DFT results

At the HSE06 level, a nanosheet of Mo1 Pt1 Se4 shows a theoretical band gap of 0.00 eV. According to PBE, Cu2 Hg1 O4 Si1 (P-3m1, #164) (remark: doubtful) has a magnetic moment of 0.06 μB/atom. At the PET-OMat-S (machine-learned potential) level, Mg1 S1 (F-43m, #216) shows a shear modulus (Hill average) of 19.60 GPa, a Young's modulus (Hill average) of 52.58 GPa, an elastic constant C11 of 70.28 GPa, an elastic constant C12 of 47.80 GPa, an elastic constant C44 of 28.43 GPa and a Poisson's ratio (Hill average) of 0.342. According to PBEsol, Ge3 O7 Sn1 (C2, #5) has a theoretical smallest direct gap of 2.020 eV. At the PET-MAD-S 1.6 (machine-learned potential) level, C1 Si1 (R-3m, #166) shows a shear modulus (Hill average) of 143.0 GPa, a Young's modulus (Hill average) of 342.8 GPa, an elastic constant C11 of 434.1 GPa, an elastic constant C12 of 89.46 GPa, an elastic constant C13 of 40.18 GPa and an elastic constant C33 of 497.1 GPa. When C1 Si1 (phase not stated) is measured, the shear modulus is 181 GPa (sublimed, 3.157 g/cm3) and the Young's modulus is 400 GPa (fibre). At the HSE06@PBE level, O8 Si1 Sn3 (R-3, #148) shows a theoretical band gap of 2.53 eV. According to PET-OMat-S (machine-learned potential), As2 Ga4 P1 Sb1 (Amm2, #38) has a bulk modulus of 57 GPa. At the PBEsol level, I2 K1 Na1 (R-3m, #166) (-3% biaxial strain in the (0001) plane) shows a lattice constant a of 4.572 Å, a lattice constant c of 24.10 Å, a density of 3.607 g/cm³, a mean distance to the nearest neighbour of 3.262 Å, a shortest distance from Na to its first shell of neighbours of 3.203 Å and a longest distance from Na to its first shell of neighbours of 3.203 Å. At the PBE level, As1 Bi1 Cl12 Li2 (P-1, #2) shows a lowest optical phonon at the zone centre (negative if imaginary) of -42.55 cm⁻¹. According to PBE, As5 In6 Sb1 (P3m1, #156) (-1% uniaxial strain along [0001]) has an energy relative to the unstrained cell of 0.801 meV/atom and a uniaxial stress, positive in tension of -0.795 GPa. At the r2SCAN level, Ag2 H6 Li1 (P321, #150) shows a theoretical band gap of 0.00 eV. According to LDA, BaCaTi2O6 (Amm2) (-1.5% biaxial strain in the (001) plane, other dimensions held) has a hole mass (harmonic mean over directions) of 1.263 m_e.